Calculated properties

| Formula | Symmetry | Case | Theory | Remark | Result |
|---|---|---|---|---|---|
| 2H-WSe2 | P63/mmc | Cl on Se's site next to Mo on W's site, 2H polytype, at the measured lattice, charge +1, atom: Mo with 1 Cl at 2.47 Å and 5 Se at 2.52 to 2.53 Å, part of the defect | HSE06 ΔSCF on r2SCAN geometries | such values missed their lab check, which had only other elements | Mo 3d XPS chemical shift vs. Mo on the W site (q = 0) 0.62 eV |
| amorphous HfO2 on single-layer MoS2 | - | Mo atom (bonded to 5 S at 2.35 to 2.40 Å; 2.4 Å from the defect's centre; 3.0 Å into the monolayer MoS2 from the other interface) at an S vacancy (charge -1; spin moment 1 μB; 1.5 Å into the monolayer MoS2 from the interface) in a stack | PBEsol ΔSCF on HSE06+D3(BJ) geometries | atoms' shifts narrowly missed their lab check; one small model of the interface; the mean of any spin-split line | Mo 3d core-level shift relative to the same atom in the defect-free structure -0.82 eV |